{"formula": "NiMnSnTe3", "sg": "Cmcm", "xc": "r²SCAN+rVV10", "m(Mn) [μB]": 3.92}
{"formula": "MnNi3", "sg": "I4/mmm", "xc": "r2SCAN meta-GGA", "m(Mn) [μB]": 3.51, "experiment": "MnNi3 (Cu3Au type, ordered, Pm-3m): ordered moment = 3.18 μB (for Mn, 298 K, neutron diffraction)"}
{"formula": "BaNiCrS3", "sg": "Cmcm", "xc": "r2SCAN meta-GGA", "m(Ni) [μB]": -0.88, "m(Cr) [μB]": 3.05}
{"formula": "Cs2Hg2UTe4", "sg": "P2/m", "xc": "r²SCAN+rVV10", "m(U) [μB]": 2.17}